[PBEsol on r²SCAN+rVV10 geometries] a shorted capacitor of polar (Pca21) Hf0.5Zr0.5O2 (111) between Ru(0001) electrodes, 6 cation planes thick, ordered alloy, hcp Ru strained to fit the film, abrupt single-domain model, polarization counted from cubic fluorite, with In in place of all the outermost cations and 1/2 O removed for each outermost cation at its top interface, polarized away from the top interface (remark: not checked against measurements): shift of the top interface's electron barrier from the stoichiometric interface's = 0.82 eV
[LDA on r²SCAN+rVV10 geometries] a shorted capacitor of polar (Pca21) Hf0.5Zr0.5O2 (001) between Mo(110) electrodes, 8 cation planes thick, ordered alloy, bcc Mo strained to fit the film, abrupt single-domain model, polarization counted from cubic fluorite, with 1/2 N added for each outermost cation at its top interface, polarized toward the top interface (remark: not checked against measurements): shift of the top interface's electron barrier from the stoichiometric interface's = 0.22 eV
[TASK on r²SCAN+rVV10 geometries] short-circuited Rh(111)/Hf₀.₅Zr₀.₅O₂(111)/Rh(111) capacitor with the film in the ferroelectric Pca2_1 phase, 6 cation planes thick, ordered alloy, fcc Rh strained to fit the film, abrupt single-domain model, polarization counted from cubic fluorite, with 1/2 O removed for each outermost cation at its top interface, polarized away from the top interface (remark: not checked against measurements): shift of the top interface's electron barrier from the stoichiometric interface's = -0.31 eV
[RPBE on r²SCAN+rVV10 geometries] short-circuited TiN(111)/Pca2_1-Hf₀.₅Zr₀.₅O₂(001)/TiN(111) heterostructure with each electrode terminated by its Ti plane, 8 cation planes thick, ordered alloy, rock-salt TiN strained to fit the film, abrupt single-domain model, polarization counted from cubic fluorite, with 1/2 O added and 1/2 H added for each outermost cation at its top interface, polarized away from the top interface (remark: not checked against measurements; the film became distorted at an interface; the reference film became distorted at an interface): shift of the top interface's electron barrier from the stoichiometric interface's = -0.13 eV